Simulation summary

Within r²SCAN's bands fitted to HSE06's (with spin-orbit coupling), NaH [Fm-3m] (temperature: 600, bands: hse06, doping: 20) is found to have a band gap (+) or band overlap (−) of the band structure used, in HSE06 with SOC of 4.84 eV. Mg4Na3RbF12 [Cmcm, #63] was studied in GGA-PBEsol (remark: without LO-TO splitting), where its highest phonon wavenumber at q = 0 (without LO–TO splitting) equals 561 1/cm. TiSb2O6 [P3] was studied in r²SCAN+rVV10 (remark: or more), where its m*e along the heaviest axis equals 50 m₀. Within r²SCAN, AlZnPt4Si [P4/mmm, #123] is found to have an e-ph-limited resistivity at 300 K, minimised over current direction of 3.19 micro-ohm cm, a ρ_max/ρ_min over crystal directions of 1.73, a phonon contribution to the resistivity at 77 K (Ziman formula, r2SCAN meta-GGA) of 0.76 micro-ohm cm, a phonon-limited temperature coefficient of resistivity α (r2SCAN, 300 K) of 0.364 % per K, an electron transport lifetime τtr at 300 K (Drude model, r2SCAN) of 24.3 fs and a plasma energy ħω_p (r2SCAN) of 6.74 eV. Co2LiGe [Fm-3m, #225] (compare: mixture) was studied in PBEsol against the same mixture, where its PBEsol decomposition energy ΔE_decomp (compound minus competing-phase mixture) equals -2 meV/atom. Within r²SCAN, HoCuSnCl6 [P3] is found to have a volume per atom of 27.6 A^3/atom. Hg2BaO2 [C2/m, #12] was studied in G0W0 with spin-orbit coupling, where its computed E_gap equals 3.03 eV. Th2O2Te3 [P4mm, #99] (wavelength: 633, thickness: 10) was studied in PBEsol, for the best-conducting or the mean polarisation, where its first plasmon energy Ep (best-conducting or mean polarisation) equals 14.58 eV. Within r²SCAN+rVV10, from the optical spectrum, InSc2N [P6_3/mmc, #194] is found to have a Drude plasma frequency of 4.35 eV. Within r²SCAN, In2CaP2 [P6_3/mmc, #194] is found to have a shear modulus of 40 GPa and a modulus of elasticity in tension of 98 GPa. MoTe2O7 [P2_1/c, #14] was studied in r²SCAN, where its ρ equals 5.13 g/cc, its energy above the convex hull of competing phases equals -9 meV/atom and its cohesion energy equals 4.48 eV atom⁻¹. Pt2Y5 [C2/c, #15] was studied in r²SCAN, where its formation energy from the elements equals -0.86 eV atom⁻¹.